Calculated properties

Calculations on K interstitial near the amorphous SiO2/amorphous InGaZnO4 interface (2.0 Å into the amorphous SiO2 from interface 2, bonded to 6 O at charge +1) with HSE06 (remark: one site in one model; shallow levels aren't counted) yield a stable charge across the gap of amorphous InGaZnO4 of 1 e.

Calculations on near-interface Si_Al in an a-Al2O3/a-InGaZnO4 stack (d = 0.9 Å from interface 1 into a-Al2O3, local coordination 4 × O) with HISS (remark: one site in one model; shallow levels aren't counted) yield a stable charge across the gap of amorphous InGaZnO4 of 1 e.